Computed values

WMoTe4 (space group P-6m2) by rev-vdW-DF2 → calculated density 8.606 g cm⁻³, average nearest-neighbor distance 2.734 angstrom
hexagonal NbP (space group P6<sub>3</sub>/mmc) by PET-OMat-S (machine-learned potential) → ΔE (vs. I41md phase) 431.4 meV per atom